Simulation summary

When Br substituting for Te (7-fold site) in KNaPtTe2 in Cmc21 (1 in 12) is calculated with r²SCAN+D3(BJ)-ATM, the calculated maximum gap around the Fermi energy is 0.586 eV and the calculated occupied-unoccupied gap is 0.035 eV.
When monoclinic EuI2 is calculated with HSE06, the calculated energy gap is 3.29 eV.
When a neutral Cu vacancy in Au5Ag2Cu in C2/m (32-atom cell, from the pure elements) is calculated with PBEsol, the defect formation energy is 0.48 eV.
When ordered BaScCuTe1.5Se1.5 in Cm is calculated with HSE06, the calculated energy gap is 0.98 eV.
We ran r2SCAN on the (100) surface of ZrGa2Al in I-4m2 (5.8 Å film) and found that its mean nearest-neighbour distance is 2.673 Å, its film thickness (nucleus to nucleus) is 4.016 Å and its closest atom–atom distance is 2.612 Å.
We ran HSE06 on ordered BeGe0.5Si0.5AsP in P1 and found that its Be2GeSiP4–Be2GeSiAs4 mixing energy (I-4 endmembers as reference) is 4.047 meV atom⁻¹.
We ran mBEEF on the Nb_V defect in Zr2V3Cr in R-3m (substitution level 1/12) (remark: doubtful: it includes the strain energy of another functional's geometry) and found that its substitution energy E_sub is 0.13 eV.
We ran PBEsol on a (010) slab of CoIn2 in Fddd (4.7 Å thick film) and found that its electronic DOS in a window of about ±0.2 eV centered on the Fermi energy is 0.929 states/eV per atom, its degree of spin polarisation around EF is -23.59 % and its maximum site-projected spin moment is 0.887 Bohr magnetons.
We ran HSE06 on the neutral V_P defect (next to 3 Ga and 1 In) in ordered In0.5Ga0.5P0.75Sb0.25 in P1 (32-atom cell, μi = μi(pure element)) and found that its defect formation energy is 3.51 eV.
When ScInGaN3 in P3m1 is calculated with r²SCAN-L, the calculated maximum gap around the Fermi energy is 1.020 eV and the calculated occupied-unoccupied gap is 1.020 eV.
We ran SG4 on a (010) slab of Ba2SrPd in Immm (6.1 Å thick film) and found that its E_vac − EF is 2.22 eV.
We ran r²SCAN+D3(BJ) on the neutral Sr_Zn defect in Sr2ZnNSb in P21/m (30-atom cell, μi = μi(pure element)) (remark: doubtful: it includes the strain energy of another functional's geometry) and found that its defect formation energy is 1.24 eV.
We ran SevenNet-l3i5 (machine-learned potential) on ordered Al0.25Ga0.75SbO4 in C2 and found that its isotropic shear modulus μ (Hill approximation) is 92.42 GPa, its Hill-averaged Young's modulus is 236.6 GPa, its maximum phonon frequency at Γ (simulation cell) is 736.9 cm^-1, its GaSbO4–AlSbO4 mixing energy (Pnc2 endmembers as reference) is 0.585 meV atom⁻¹, its VRH Poisson's ratio is 0.280 and its polycrystalline longitudinal sound velocity is 6.968 km s⁻¹.
When Ga substituting for Ge in ZrCuGe in I4/mmm (10% Ga) is calculated with r2SCAN, the electronic DOS in a window of about ±0.4 eV centered on the Fermi energy is 0.359 states/eV per atom.
We ran HSE06 on LuAgTe2 in P-3m1 and found that its calculated energy gap is 1.34 eV.
We ran SOGGA on a (10-10) slab of MgPdGa in P-62m (8.5 Å thick film) and found that its electronic DOS in a window of about ±0.2 eV centered on the Fermi energy is 0.398 states/eV per atom.
We ran r2SCAN on the (11-20) surface of SrMg2P2 in P-3m1 (6.4 Å film) and found that its ionization potential (IP) is 4.24 eV.
We ran HSE06 on Ti3TaNb3C7 in R3m and found that its E_f is -0.87 eV/atom.
We ran PET-OMAD-S (machine-learned potential) on the Ag_Mg defect in MgZrRh in P4/nmm (substitution level 1/18) and found that its substitution energy E_sub is 0.27 eV.
We ran r²SCAN+D3(BJ)-ATM+SOC on a (110) slab of half-Heusler LiGaSi (10.3 Å thick film) (remark: doubtful: it includes the strain energy of another functional's geometry) and found that its surface energy γ is 1.27 J/m2.
We ran HSE06 on the neutral V_Se defect (4-fold site) in Cr3Se4 in P-1 (Cr-rich environment, 28 atoms per supercell) (remark: doubtful: it includes the strain energy of another functional's geometry) and found that its defect formation energy is 0.08 eV.
When a (100) slab of CoPdAs6 in C2/m (8.4 Å thick film) is calculated with LDA (remark: doubtful: it includes the strain energy of another functional's geometry), the surface energy γ is 1.04 J/m2.
We ran HSE06 on SrTiF6 in R-3m and found that its a-axis lattice constant is 7.208 Å, its c is 7.047 Å, its mass density is 3.920 g/cm3, its mean nearest-neighbour distance is 1.964 Å and its closest atom–atom distance is 1.861 Å.
We ran PET-OMAD-S (machine-learned potential) on the neutral H_i defect in ordered CdS0.375Se0.375Te0.25 in Pm (32-atom cell, μi = μi(pure element)) (remark: doubtful: the cell, or its vacuum, may be too small for this result) and found that its defect formation energy is 0.87 eV.
When a (010) slab of CsBC2F8 in P21/m (11.3 Å thick film) is calculated with PBEsol, the EA is 1.16 eV.
When a (100) slab of Mn5Ge in Cmmm (3.7 Å thick film) is calculated with optB86b-vdW+SOC (remark: doubtful: it includes the strain energy of another functional's geometry), the surface energy γ is 2.74 J/m2.
We ran PBEsol on a (100) slab of ScFeCo2Sb2 in Pmn21 (8.3 Å thick film) and found that its surface energy γ is 1.53 J/m2.
We ran HISS on K3TiCl6 in R-3 and found that its total magnetic moment per atom is 0.10 μB per atom.
We ran LDA on the O_N defect in GaAlNP in P-4m2 (substitution level 1/8) and found that its electronic DOS in a window of about ±0.4 eV centered on the Fermi energy is 0.069 states/eV per atom.
We ran rVV10 on an ultrathin sheet of Y2GeCl2 in P-3m1 (thickness 1 layer) (remark: doubtful: the gap is so narrow that the bands may be crossed or inverted) and found that its calculated energy gap is 0.13 eV.
When a (100) slab of RbNa2SbO4 in I-42m (5.9 Å thick film) is calculated with HSE06, the surface energy γ is 0.41 J/m2.
We ran r²SCAN+SOC on a (110) slab of V2Ir3Al in P4/mmm (5.9 Å thick film) and found that its electronic DOS in a window of about ±0.2 eV centered on the Fermi energy is 0.919 states/eV per atom.